compound  space group  theory  result
AlZn3Sr2Si4  P-4m2, tetragonal  r²SCAN  mean Bader basin volume (Sr) 18.3 Å³; mean Bader basin volume (Zn) 16.3 Å³; mean Bader basin volume (Al) 9.6 Å³; mean Bader basin volume (Si) 24.8 Å³
Ce2KCl6  C2/c, monoclinic  r²SCAN+U  mean Bader basin volume (K) 21.4 Å³; mean Bader basin volume (Ce) 21.0 Å³; mean Bader basin volume (Cl) 31.0 Å³
FeMnTe4  C2/m, monoclinic  r²SCAN+rVV10  mean Bader basin volume (Mn) 12.3 Å³; mean Bader basin volume (Fe) 12.4 Å³; mean Bader basin volume (Te) 32.1 Å³
Mg3Na2F8  C2/m, monoclinic  r²SCAN  mean Bader basin volume (Na) 8.6 Å³; mean Bader basin volume (Mg) 4.5 Å³; mean Bader basin volume (F) 16.2 Å³
RhMgSc  Pnma, orthorhombic  r²SCAN  mean Bader basin volume (Sc) 12.1 Å³; mean Bader basin volume (Mg) 6.5 Å³; mean Bader basin volume (Rh) 36.2 Å³
Bi3AlSr3  Cmce, orthorhombic  r²SCAN+rVV10  mean Bader basin volume (Sr) 22.3 Å³; mean Bader basin volume (Al) 12.6 Å³; mean Bader basin volume (Bi) 57.1 Å³
CrCo2Ni  R-3m  r²SCAN  mean Bader basin volume (Cr) 9.9 Å³; mean Bader basin volume (Co) 11.4 Å³; mean Bader basin volume (Ni) 11.7 Å³
Ga4Pb4GeS12  P-421c, tetragonal  r²SCAN  mean Bader basin volume (Pb) 25.7 Å³; mean Bader basin volume (Ga) 12.1 Å³; mean Bader basin volume (Ge) 12.7 Å³; mean Bader basin volume (S) 28.6 Å³
PtIrBa4  C2/c, monoclinic  r²SCAN+rVV10  mean Bader basin volume (Ba) 41.3 Å³; mean Bader basin volume (Ir) 43.8 Å³; mean Bader basin volume (Pt) 43.3 Å³
ScMn2Sn2  I4/mmm  r²SCAN  mean Bader basin volume (Sc) 14.2 Å³; mean Bader basin volume (Mn) 15.9 Å³; mean Bader basin volume (Sn) 30.3 Å³
rubidium hexachloroplatinate(IV)  Fm-3m, cubic  r²SCAN+rVV10  mean Bader basin volume (Rb) 26.2 Å³; mean Bader basin volume (Pt) 14.1 Å³; mean Bader basin volume (Cl) 28.3 Å³
AuCuPtTi  I-4m2, tetragonal  r²SCAN  mean Bader basin volume (Ti) 9.4 Å³; mean Bader basin volume (Pt) 19.4 Å³; mean Bader basin volume (Cu) 11.7 Å³; mean Bader basin volume (Au) 18.7 Å³
BiMnInO6  P-31c  r²SCAN+U  mean Bader basin volume (Bi) 12.5 Å³; mean Bader basin volume (Mn) 6.6 Å³; mean Bader basin volume (In) 12.0 Å³; mean Bader basin volume (O) 12.6 Å³
ThRb2Cl6  P21/c, monoclinic  r²SCAN+rVV10  mean Bader basin volume (Rb) 28.1 Å³; mean Bader basin volume (Th) 19.8 Å³; mean Bader basin volume (Cl) 36.1 Å³
Y5PSe5  C2/m, monoclinic  r²SCAN+rVV10  mean Bader basin volume (Y) 15.4 Å³; mean Bader basin volume (P) 31.3 Å³; mean Bader basin volume (Se) 34.1 Å³
LaSeCl  Pnma  r²SCAN+rVV10  mean Bader basin volume (La) 20.5 Å³; mean Bader basin volume (Se) 31.6 Å³; mean Bader basin volume (Cl) 23.1 Å³
GaCo5Y5  Cmcm, orthorhombic  r²SCAN  mean Bader basin volume (Y) 17.3 Å³; mean Bader basin volume (Co) 22.0 Å³; mean Bader basin volume (Ga) 21.3 Å³
Ga2In2Au4Ca3  P-3m1, trigonal  r²SCAN  mean Bader basin volume (Ca) 13.6 Å³; mean Bader basin volume (Au) 30.4 Å³; mean Bader basin volume (In) 23.9 Å³; mean Bader basin volume (Ga) 20.1 Å³
Ga2MgTeO6  C2/c, monoclinic  r²SCAN  mean Bader basin volume (Mg) 4.8 Å³; mean Bader basin volume (Ga) 8.6 Å³; mean Bader basin volume (Te) 14.7 Å³; mean Bader basin volume (O) 13.8 Å³
Cu3B7O13Cl  F-43c  r²SCAN+U  mean Bader basin volume (Cu) 10.4 Å³; mean Bader basin volume (B) 1.1 Å³; mean Bader basin volume (O) 11.2 Å³; mean Bader basin volume (Cl) 27.9 Å³
RhMoP  P-62m, hexagonal  r²SCAN  mean Bader basin volume (Mo) 13.7 Å³; mean Bader basin volume (Rh) 14.2 Å³; mean Bader basin volume (P) 12.9 Å³
Tl2BiSbTe4  P2/m  r²SCAN+rVV10  mean Bader basin volume (Tl) 31.3 Å³; mean Bader basin volume (Bi) 26.9 Å³; mean Bader basin volume (Sb) 26.0 Å³; mean Bader basin volume (Te) 39.1 Å³
ZnNbTa  Cmme, orthorhombic  r²SCAN  mean Bader basin volume (Ta) 17.9 Å³; mean Bader basin volume (Nb) 17.1 Å³; mean Bader basin volume (Zn) 15.6 Å³
Ba3SnI8  C222  r²SCAN+rVV10  mean Bader basin volume (Ba) 29.5 Å³; mean Bader basin volume (Sn) 25.6 Å³; mean Bader basin volume (I) 59.0 Å³
TaTlPS5  C2/m, monoclinic  r²SCAN+rVV10  mean Bader basin volume (Tl) 31.2 Å³; mean Bader basin volume (Ta) 12.9 Å³; mean Bader basin volume (P) 9.8 Å³; mean Bader basin volume (S) 28.0 Å³
Ti2Ni  I4/mcm  r²SCAN  mean Bader basin volume (Ti) 13.4 Å³; mean Bader basin volume (Ni) 18.1 Å³
MnCoCuSe3  P21/m, monoclinic  r²SCAN+rVV10  mean Bader basin volume (Cu) 12.7 Å³; mean Bader basin volume (Co) 11.7 Å³; mean Bader basin volume (Mn) 11.3 Å³; mean Bader basin volume (Se) 27.9 Å³
CuFeCaC  P4/nmm, tetragonal  r²SCAN  mean Bader basin volume (Ca) 14.1 Å³; mean Bader basin volume (Fe) 9.7 Å³; mean Bader basin volume (Cu) 20.4 Å³; mean Bader basin volume (C) 13.9 Å³
Al2Cu3Ca  Cmmm, orthorhombic  r²SCAN  mean Bader basin volume (Ca) 13.3 Å³; mean Bader basin volume (Cu) 18.6 Å³; mean Bader basin volume (Al) 13.6 Å³
W2NpNaO8  I-4, tetragonal  r²SCAN+U  mean Bader basin volume (Na) 8.4 Å³; mean Bader basin volume (Np) 17.9 Å³; mean Bader basin volume (W) 10.0 Å³; mean Bader basin volume (O) 14.5 Å³
CoNi2AgF8  Cmmm, orthorhombic  r²SCAN+U  mean Bader basin volume (Ag) 15.1 Å³; mean Bader basin volume (Ni) 9.2 Å³; mean Bader basin volume (Co) 8.6 Å³; mean Bader basin volume (F) 12.9 Å³
Ga2BiOF7  Imm2, orthorhombic  r²SCAN  mean Bader basin volume (Bi) 18.5 Å³; mean Bader basin volume (Ga) 6.7 Å³; mean Bader basin volume (O) 14.9 Å³; mean Bader basin volume (F) 15.4 Å³